{"compound": "SrAl2PbO6 (strontium aluminum lead oxide)", "space_group": "P4/mmm, #123", "method": "rSCAN", "density of states within about 0.2 eV of the Fermi level [states/eV per atom]": 0.503}